Computed values

According to DFT (r2SCAN), Li<sub>2</sub>MgRhO<sub>4</sub> (space group P2/m) has a net magnetization of 0.12 μ_B/atom.